Computed values

According to binary-encounter-Bethe (BEB) theory on Hartree-Fock orbitals with an ωB97M-V threshold, gaseous Rh(NMe2)3 (name: tris(dimethylamido)rhodium) (remark: not checked against measurements) has a total cross section for ionization by electron impact at 8 eV of 0.225 Å².
According to DFT (r2SCAN), the Ga-C pair (Ga_Ge–C_Ge) in diamond-cubic Ge [Fd-3m, No. 227] (at the measured lattice, charge -1, C3v symmetry, local vibrational mode: the 2nd highest of 2) has a harmonic vibrational frequency shift on substituting ¹³C for the defect's ¹²C of -19.3 1/cm.
According to r²SCAN molecular dynamics, the recoil ejection of W from the surface of initially bare W(110), then modified (added H: 3.5 per nm²) (kick along the outward normal to the W atom, which has 10 W-W and 1 W-H bonds to the surface and lies 1.06 Å below the highest atom, 0.85 nm² cell at 0 K) (remark: this method missed its lab check on differences between elements' cohesive energies; the free atom's calculated spin isn't the real one's; it passes close to another atom) has a minimum recoil kinetic energy needed to escape the surface of 10.8 eV and a recoil threshold energy normalised by the frozen-atom removal energy of 1.07.
At the harmonic transition-state theory on RPBE//rev-vdW-DF2 level, the reaction (Cp)* → cyclo[CCHCHCHCH]* + H* on Co/Si-terminated CoSi(100) precovered with 15.4 Si per nm² (periodic surface cell of 1.17 square nanometres) (remark: the surface itself rearranges; the layer rearranges into a higher form than its reference, and a lower one may exist) shows a base-10 logarithm of the forward reaction rate constant in s⁻¹ at 200 °C of -2.9, a base-10 logarithm of the forward reaction rate constant in s⁻¹ at 300 °C of 0.1, a base-10 logarithm of the forward reaction rate constant in s⁻¹ at 400 °C of 2.2 and a log10 of the reverse rate constant in s⁻¹ at 300 °C, per site at unit coverages of 2.0.
According to optB86b-vdW on r²SCAN geometries, a Cd interstitial defect (Cdᵢ) in Pd₂Si [P-62m, No. 189] (remark: not checked against measurements) has a solution energy of Cd relative to bulk Cd of 0.77 eV.
According to r²SCAN on HSE06 geometries, Pt on Ti's site in tetragonal SrTiO3 [I4/mcm] (charge -1, spin 1/2, about C1 symmetry, nucleus: Ti with 6 O at 1.81 to 2.06 Å, 3.94 Å from the atom with the most spin) (remark: hardly checked against measurements for such a metal; some of the distortion may be the host's own; in a test radical the isotropic part was over 25% off the all-electron value) has a ⁴⁷Ti isotropic hyperfine coupling constant of -8.98 MHz and an A_dip(⁴⁷Ti) (A∥ = A_iso + 2A_dip) of -1.93 MHz.
According to DFT-PBEsol, yttrium-doped HfO₂ in the polar Pca2_1 phase, Y on 6.25% of cation sites with compensating V_O on 1.56% of O sites (biaxially strained (+2%) (111) film, single Hf₃₀Y₂O₆₃ SQS, coherent polarization reversal by exchange of the polar and nonpolar spacer layers) (remark: the same calculation in r2SCAN+rVV10 missed its lab check; another path to the same state is lower; real films switch at far lower fields) has an ideal coercive field from the steepest point of the switching energy profile, forward of 16.0 MV/cm and an intrinsic switching field from the maximum slope of the energy path, backward of 12.9 MV/cm.
At the transition-state theory with Eckart tunneling on ωB97M-V//ωB97X-D3(BJ) level, the gas-phase protolytic release of cyclopentadiene from CpTa(CO)4 by CH₃OH, leaving Ta(CH₃O)(CO)₄ (remark: this method missed its lab check on rates) shows a log10(k∞/cm³ molecule⁻¹ s⁻¹) at 100 °C of -31.9, a log10(k∞/cm³ molecule⁻¹ s⁻¹) at 200 °C of -28.3, a log10(k∞/cm³ molecule⁻¹ s⁻¹) at 300 °C of -25.9 and a log10(k∞/cm³ molecule⁻¹ s⁻¹) at 400 °C of -24.2.
At the TASK level, an H interstitial defect near the SiO₂–GaN(1-100) interface (within amorphous SiO₂, 1.9 Å off interface 2, attached to 1 O in charge state q = +1, to 1 Si in charge state q = -1) (remark: one site in one model; shallow levels aren't counted; its depth differs with its charge) shows an equilibrium trap charge state with the Fermi level at Ev of GaN of 1 e and a favored charge state under n-type-limit conditions, EF = EC of GaN of -1 e.
According to r²SCAN+rVV10, the band of the rock of CH3 bonded to C (the 3rd highest in wavenumber of 3 such; 4 modes per cell) at the reacting site before the step ZnEt* → Zn* + Et* (earlier: ZnEt2 dissociates at its bond to Et) on bare Ir(111) surface (slab model with a cell area of 1.0 nm²) (remark: not checked against measurements; noisy force constants) has an IR intensity per cell with the field normal to the surface of 1.4 km/mol.
According to r²SCAN on r²SCAN+rVV10 geometries, a surface Si atom (bonded to Si and 2 Ge, and to Cl of the adsorbate; 0.4 Å below the adsorbate-free surface's top heavy atom; one of 2 alike) beside reacted Cl2 (split into 2 × Cl (on Si)) on bare Si0.5Ge0.5(100), with buckled dimers (p(2×2)) (coverage 0.82 per nm²) (remark: one random arrangement of the alloy; other products may be lower) has a ground-state q_Bader(Si) of 0.78 e, a Bader charge on Si in the core-hole state, including the charge of the hole of -0.10 e and a max–min spread in initial-state Si 2p3/2 chemical shifts among like atoms of 0.32 eV.
At the r²SCAN+rVV10 level, the reaction O-Si(NCO)3* + H2O → O-Si(NCO)2(OH)* + HNCO (co-reactant's ligand exchange; following O-H* + Si(NCO)4 → O-Si(NCO)3* + HNCO; the grafted Si is bonded to one O of the surface) on amorphous SiO2 with 4.1 OH per nm² (1.45 nm² cell) (remark: one patch of a glass that a learned potential made) shows a ZPE correction to the activation energy relative to the adsorbed state of -0.14 eV, a zero-point energy of the transition state relative to that of the isolated reactants of -0.05 eV, a ΔZPE of adsorption prior to reaction of 0.09 eV and a zero-point energy correction to the reaction energy (separated reactants to separated products) of 0.03 eV.